Formula & Space group & Case & Method & Remark & Result \\
\hline
Hf & P63/mmc & interstitial H, another low site, H next to 6 Hf, 2.23 Å from the nearest ideal Hf site & DFT (r2SCAN) & rough, from a coarse k-mesh & V$_{rel}$ 1.6 Å^3 \\
AlN (aluminum nitride) & - & hydrogen-carbon pair (H$_{\mathrm{i}}$–C$_{\mathrm{N}}$), charge 0, atom: N with 4 Al at 1.87 to 1.89 Å, 3.2 Å from the defect & DFT (r2SCAN) & - & ground-state Bader charge of N -2.40 e; Bader charge difference Δq of N (defective minus pristine crystal) 0.00 e \\
sapphire (alumina) & - & vacancy-chlorine pair (V$_{\mathrm{O}}$–Cl$_{\mathrm{O}}$), charge 0, spin 1/2, about C1 symmetry, nucleus: Al with 5 O at 1.86 to 2.05 Å, 2.43 Å from the atom with the most spin & DD-PBE0 on HSE06 geometries & - & quadrupole coupling constant C$_{Q}$(²⁷Al) -13.1 MHz; ∫(ρ↑ − ρ↓) dV over the atom's Voronoi cell 0.194 electrons \\
amorphous In-Ga-Zn-O (In:Ga:Zn = 2:1:1) & - & O atom (of a hydroxyl; neighbours Zn at 2.01 Å (which has 4 O), In at 2.22 Å (6 O), In at 2.37 Å (7 O); H at 0.967 Å; 0.97 Å from the defect) at interstitial H (charge +1; as a hydroxyl; nearest metals Zn at 2.3 Å, In at 2.6 Å, In at 2.7 Å, In at 2.9 Å and In at 2.9 Å), 1 eV line broadening, absolute energy scale set by the measured peak of ZnO & r2SCAN with a full core hole & such values missed their lab check; a learned potential made the glass & oxygen K-edge photoabsorption onset (defined by σ reaching 0.25 Mb) 533.29 eV; centroid energy of the O K-edge absorption spectrum between 528 and 548 eV 539.33 eV; O K-edge XAS peak position (1st of 4 peaks) 535.2 eV; absorption peak position E$_{peak}$ at the O K edge (peak 2 of 4) 539.9 eV; position of the 3rd of 4 oxygen K-edge X-ray absorption peaks 541.9 eV; X-ray absorption peak energy E$_{p}$ (O K edge, 4th of 4 peaks) 546.1 eV \\